Simulation summary

crystal; symmetry; system; method; remark; result
4H-SiC; -; complex formed by gallium on the silicon site and gallium on the silicon site, 4H polytype, charge -1, spin 1/2, on the hexagonal site of Si and the hexagonal site of Si, about Cs symmetry, nucleus: Si with 4 C at 1.82 to 1.90 Å, 1.82 Å from the atom with the most spin; DFT-HSE06; -; "net spin within the atom's Voronoi cell 0.002 electrons; s-orbital spin population in the atom's PAW sphere -0.003 electrons; local p-channel spin population (PAW-sphere projection) -0.006 electrons; d-orbital spin population in the atom's PAW sphere 0.008 electrons"
monoclinic HfO2; P21/c; Be on Hf's site, charge -1, spin 1/2, about C1 symmetry, nucleus: Hf with 7 O at 2.02 to 2.34 Å, 2.11 Å from the atom with the most spin; r²SCAN on HSE06 geometries; this charge is never the stable one; net spin within the atom's Voronoi cell -0.013 electrons